Simulation summary

r²SCAN+rVV10 shifted to the HSE06 gap predicts that RbTlZrS₃ (space group P2₁/m, No. 11) has a RI at 589 nm (vibration direction 5° from a) of 2.65, a n (λ = 589 nm, E nearly ⊥ ab) of 2.95 and an index of refraction along b at a wavelength of 589 nm of 2.96.